{"compound": "Pt₅S₈Se₂", "space_group": "P3̄m1, no. 164", "system": "+3% uniaxial strain along [1-100]", "method": "HSE06+D3", "cell length a [Å]": 3.639, "unit-cell parameter c [Å]": 25.35, "ρ_calc [g/cc]": 8.090, "mean NN distance [Å]": 2.399, "shortest Pt nearest-neighbour distance [Å]": 2.380, "longest Pt bond length in the first coordination shell [Å]": 2.484}
{"compound": "TlGaSSe", "space_group": "P3m1, no. 156", "method": "AK13", "direction-averaged hole mass mh (harmonic mean) [mₑ]": 0.443}
{"compound": "SrIrFe", "space_group": "Imma, no. 74", "method": "AM05", "near-Fermi-level density of states (DOS, window half-width ≈ 0.2 eV) [states/eV per atom]": 0.906, "spin polarization near the Fermi level [%]": -56.92, "maximum atom-resolved spin moment [Bohr magnetons]": 2.622}
{"compound": "TiZrVS₆", "space_group": "P3m1, no. 156", "method": "DFT-PBEsol", "magnetization M [μB/atom]": 0.11}
{"compound": "GaN₄", "space_group": "C2/m, no. 12", "method": "hybrid DFT (HSE06)", "volume [Å3/atom]": 9.5}
{"compound": "Sr2Si3", "space_group": "Cmcm", "system": "-1.2% biaxial strain in the (001) plane", "method": "DFT-PBEsol", "remark": "doubtful", "near-Fermi-level density of states (DOS, window half-width ≈ 0.2 eV) [states/eV per atom]": 0.514}
{"compound": "wurtzite AlAs", "system": "+1% uniaxial strain along [0001]", "method": "PBE0@PBE", "theoretical VBM–CBM gap [eV]": 2.94, "lab value": "unstrained AlAs (cubic, F-43m): band gap = 2.16 eV (indirect)"}
{"compound": "Sb₂Al₃PAs₄", "space_group": "Imm2, no. 44", "method": "WC", "volume [Å3/atom]": 26.6}
{"compound": "Ni₆HfGe₄", "space_group": "P6̄m2, no. 187", "method": "PET-OMat-S (machine-learned potential)", "volume [Å3/atom]": 13.3}
{"compound": "Pb3SnSe4", "space_group": "C2/m", "system": "at 1 GPa", "method": "vdW-DF-cx", "theoretical direct band gap [eV]": 0.153}
{"compound": "Nb3Pt3Ge2Si", "space_group": "P-62m", "method": "PET-OMat-S (machine-learned potential)", "bulk elastic modulus [GPa]": 200}
{"compound": "Sb₃AsP₁₂", "space_group": "R3m, no. 160", "method": "r2SCAN+rVV10", "ΔHf [eV per atom]": 0.18}
{"compound": "C₁₂H₁₆CdN₂S₈", "space_group": "C2/m, no. 12", "system": "+0.8% biaxial strain in the (010) plane", "method": "r2SCAN+D3(BJ)", "theoretical VBM–CBM gap [eV]": 1.60}
{"compound": "FeRu₆Zn", "space_group": "P4/mmm, no. 123", "method": "MACE-MPA-0 (machine-learned potential)", "single-crystal elastic constant C44 [GPa]": 122.2, "isotropic Poisson ratio (VRH)": 0.322, "speed of sound (longitudinal, polycrystalline) [km s⁻¹]": 5.835, "S-wave velocity of the polycrystalline material [km s⁻¹]": 2.987, "elastic-constant Debye temperature TD [K]": 417.4}
{"compound": "K₂TiBr₆", "space_group": "I4/m, no. 87", "method": "DFT-PBEsol", "volume [Å3/atom]": 30.2}
{"compound": "Rb₂GeBr₃Cl₂I", "space_group": "Cm, no. 8", "method": "hybrid DFT (HSE06)", "theoretical VBM–CBM gap [eV]": 1.38}